La₂CuAu₄Al₃ (No. 115) | r2SCAN meta-GGA | calculated band gap with spin-orbit coupling: 0.00 eV
ScCoIrAl (No. 216) | r2SCAN meta-GGA | calculated band gap with spin-orbit coupling: 0.00 eV
Ag₃Au₇Al₂ (No. 2) | r2SCAN meta-GGA | calculated band gap with spin-orbit coupling: 0.00 eV
SrNiBi3 (Pmn21) | r²SCAN+rVV10 | calculated band gap with spin-orbit coupling: 0.00 eV